Crystal; Space group; Theory; a-axis lattice constant [Å]; c [Å]; Crystal density [g/cm³]; Average nearest-neighbor distance [Å]; Shortest Ga–X distance (X in the first shell) [Å]; Longest Ga bond length in the first coordination shell [Å]
InGaAl2N4; I-42m; PBE; 4.604; 9.141; 5.048; 1.959; 1.972; 1.972